crystal & symmetry & functional & remark & isotropic aggregate VS [km/s] & elastic Debye temperature θD [K] \\
\hline
ScWN₃ & #40 & GGA-PBEsol & - & 3.072 & 434.2 \\
ScRhPtAu & #47 & GGA-PBEsol & - & 2.515 & 334.7 \\
W₂CoNi & #25 & HSE & - & 2.398 & 343.8 \\
TaVCr₄Ga₂ & #139 & GGA-PBEsol & doubtful & 3.181 & 448.2 \\
LaScMo₁₀ & #139 & PET-OMAD-S (machine-learned potential) & - & 2.689 & 351.4 \\
Y4PbGe7 & Cm & GGA-PBEsol & - & 2.469 & 293.7 \\
Al₃P₂As & #186 & GGA-PBEsol & - & 3.847 & 460.9 \\
Sc₆InN₇ & #71 & GGA-PBEsol & - & 5.434 & 795.7 \\